{"formula": "K₂OsCl₅Br", "sg": "I4mm, #107", "xc": "DFT (PBEsol)", "remark": "doubtful: it includes the strain energy of another functional's geometry", "heat of formation [eV per atom]": -1.2}
{"formula": "TiReS₃Se", "sg": "P3m1, #156", "case": "-2% biaxial strain parallel to (0001)", "xc": "PBE+D3(BJ)", "remark": "doubtful", "electronic density of states near the Fermi level (within about 0.4 eV) [states/eV per atom]": 0.600, "electron spin polarization in an energy window around EF [%]": 5.58}
{"formula": "NbSe2Br2", "sg": "C2/m", "case": "+1.2% biaxial strain in the (001) plane", "xc": "r2SCAN+D3(BJ)-ATM", "remark": "doubtful", "hole effective mass (harmonic mean over directions) [mₑ]": 1.635}
{"formula": "GaAl₂Sb₃", "sg": "P3m1, #156", "xc": "DFT (PBE)", "atomic volume [Å³/atom]": 30}
{"formula": "Y3BiO4Se2", "sg": "Amm2", "xc": "revPBE", "electron effective mass m* [mₑ]": 0.93}
{"formula": "Zr₂GeSiS₂", "sg": "P4̄m2, #115", "case": "+1.6% equibiaxial strain in (001), other strain components zero", "xc": "DFT (PBEsol)", "lowest zone-center optical phonon frequency (negative if imaginary) [cm^-1]": 121.2}
{"formula": "TiSiO₄ (titanium orthosilicate)", "sg": "Pmma, #51", "xc": "DFT-LDA", "computed band gap [eV]": 3.4}
{"formula": "HfSn₂S₃Se₃", "case": "isolated sheet", "xc": "DFT (r2SCAN)", "remark": "doubtful", "electron affinity χ [eV]": 5.7}
{"formula": "TaHfSi₂", "sg": "P2₁/m, #11", "xc": "PET-MAD-S 1.6 (machine-learned potential)", "GH [GPa]": 107.5, "isotropic Young's modulus in the Voigt–Reuss–Hill (VRH) scheme [GPa]": 267.0}
{"formula": "Pb₂NbSnO₆", "sg": "Fm3̄m, #225", "xc": "DFT (PBE)", "electronic density of states near the Fermi level (within about 0.2 eV) [states/eV per atom]": 0.422}
{"formula": "ordered ZnSe₀.₂Te₀.₈", "sg": "R3m, #160", "xc": "PBE+D3", "hole effective mass (harmonic mean over directions) [mₑ]": 0.198}
{"formula": "InGa3Al2N6", "sg": "Cm", "case": "-1.5% biaxial strain in the (010) plane", "xc": "DFT (PBEsol)", "remark": "doubtful", "hole effective mass (harmonic mean over directions) [mₑ]": 0.697}
{"formula": "Sn₂PtS₂Se₄", "case": "isolated sheet, both in-plane lattice constants changed by +0.8%", "xc": "DFT (PBEsol)", "IP [eV]": 5.8}
{"formula": "PtTe2", "sg": "P-3m1", "case": "-2% biaxial strain in the (10-10) plane", "xc": "DFT-LDA", "electronic density of states near the Fermi level (within about 0.2 eV) [states/eV per atom]": 0.433}
{"formula": "PdRuOs₄", "sg": "Cmme, #67", "xc": "DFT (PBE)", "heat of formation [eV per atom]": 0.6}
{"formula": "Cr5FeSe3Te3", "sg": "P3m1", "case": "-0.5% biaxial strain in the (0001) plane", "xc": "PET-OMat-S (machine-learned potential)", "strain energy [meV atom⁻¹]": 0.329, "avg. in-plane stress (+ = tension) [GPa]": -0.503}